{"formula": "Ir2PdNiSi4", "sg": "Pm", "xc": "GGA-PBEsol", "D(E) averaged from about 0.2 eV below to about 0.2 eV above EF [states/eV per atom]": 0.267}
{"formula": "orthorhombic Re3B", "sg": "Cmcm", "xc": "GGA-PBE", "D(E) averaged from about 0.2 eV below to about 0.2 eV above EF [states/eV per atom]": 0.548}
{"formula": "β′-AuZn", "case": "[001], [110] shear strain component = +3%", "xc": "PBE+D4", "D(E) averaged from about 0.2 eV below to about 0.2 eV above EF [states/eV per atom]": 0.236, "average band velocity magnitude at EF [10⁵ m/s]": 15.04, "elastic strain energy [meV per atom]": 3.010, "tangential stress [GPa]": 1.978}
{"formula": "orthorhombic PdNiSi2", "sg": "Pmc2_1", "xc": "r²SCAN", "D(E) averaged from about 0.2 eV below to about 0.2 eV above EF [states/eV per atom]": 0.236}
{"formula": "Co4MgGe", "sg": "P-6m2", "xc": "r²SCAN", "D(E) averaged from about 0.2 eV below to about 0.2 eV above EF [states/eV per atom]": 0.994, "near-EF spin polarization [%]": -68.55, "maximum site-projected spin moment [μB]": 1.891}
{"formula": "monoclinic Ni3Sn2Sb2", "sg": "Cm", "xc": "AM05", "D(E) averaged from about 0.2 eV below to about 0.2 eV above EF [states/eV per atom]": 0.409}
{"formula": "rhombohedral Pb3Si", "sg": "R3m", "xc": "LDA", "D(E) averaged from about 0.2 eV below to about 0.2 eV above EF [states/eV per atom]": 0.301}
{"formula": "rhombohedral TiBiFe2O6", "sg": "R3", "case": "uniaxially strained by -1.5% along [11-20]", "xc": "GGA-PBE", "remark": "doubtful: the cells may differ in a second way, such as a distortion that only some of them made, so their differences needn't come from the stated change", "D(E) averaged from about 0.2 eV below to about 0.2 eV above EF [states/eV per atom]": 0.586, "near-EF spin polarization [%]": -3.00, "maximum site-projected spin moment [μB]": 3.428, "elastic strain energy [meV per atom]": -1.688, "axial stress under uniaxial loading (tensile positive) [GPa]": -1.825}
{"formula": "PtAl4", "sg": "Ccce", "xc": "LDA", "D(E) averaged from about 0.2 eV below to about 0.2 eV above EF [states/eV per atom]": 0.384}
{"formula": "Ta3Si5", "sg": "Pmmm", "xc": "GGA-PBE", "D(E) averaged from about 0.2 eV below to about 0.2 eV above EF [states/eV per atom]": 0.372}
{"formula": "monoclinic ordered W0.125Mo0.875", "sg": "P2/m", "case": "(100) biaxial strain, ε = -0.8%", "xc": "GGA-PBE", "D(E) averaged from about 0.2 eV below to about 0.2 eV above EF [states/eV per atom]": 0.631, "elastic strain energy [meV per atom]": 2.645, "average in-plane normal stress (+ tensile, − compressive) [GPa]": -3.265}
{"formula": "FeAlNP", "sg": "P3m1", "case": "on the lattice of FeAlNAs", "xc": "LDA", "D(E) averaged from about 0.2 eV below to about 0.2 eV above EF [states/eV per atom]": 0.799, "average band velocity magnitude at EF [10⁵ m/s]": 2.482, "near-EF spin polarization [%]": -39.98, "maximum site-projected spin moment [μB]": 3.028}
{"formula": "Ta2Zr3CN4", "sg": "Amm2", "xc": "GGA-PBE", "D(E) averaged from about 0.2 eV below to about 0.2 eV above EF [states/eV per atom]": 0.450}
{"formula": "tetragonal Cu2CdSiO4", "sg": "P4mm", "xc": "GGA-PBE", "D(E) averaged from about 0.2 eV below to about 0.2 eV above EF [states/eV per atom]": 0.502}
{"formula": "hexagonal AuGaSeTe", "sg": "P-6m2", "case": "at the lattice parameters of InGaSeTe", "xc": "LDA", "D(E) averaged from about 0.2 eV below to about 0.2 eV above EF [states/eV per atom]": 0.361}
{"formula": "rock-salt LaAs", "sg": "Fm-3m", "case": "+1.5% uniaxial strain along [110]", "xc": "optB88-vdW", "remark": "doubtful", "D(E) averaged from about 0.2 eV below to about 0.2 eV above EF [states/eV per atom]": 0.102}